## orthorhombic CH$_{3}$SiNO (Pnma, orthorhombic), (001)-plane biaxial strain: -1%
HSE06+BSE results
binding energy of the lowest direct exciton: 2.921 eV
energy of the lowest bright exciton: 6.142 eV
refractive index at 589 nm with excitons: 1.680